Computed values

Q: What does DFT (PBEsol) give for Ga1 In3 P3 Sb1 (Cm, #8)?
A: The volume is 26.0 Å³/atom.

Task: estimate the DFT (PBEsol) result for wurtz-stannite Ag2ZnSiS4 (-1% biaxial strain in the (001) plane).
Answer: energy relative to the unstrained cell 1.447 meV/atom and mean in-plane stress, positive in tension -1.155 GPa

Task: estimate the revTPSS result for Ag1 Ga1 O8 Te2 (C2/m, #12).
Answer: volume 14.8 Å³/atom

Task: estimate the SCAN+rVV10 result for As1 Rh1 Ti1 (F-43m, #216).
Answer: mean electron mass 0.60 m_e